{"compound": "Mg₂Hg₃SSe₄", "space_group": "No. 8", "method": "M06-SX", "computed bandgap [eV]": 0.94}
{"compound": "Y₂Pd₂Ga(101) slab", "space_group": "No. 127", "system": "thickness t = 11.5 Å", "method": "HISS", "computed bandgap [eV]": 0.00}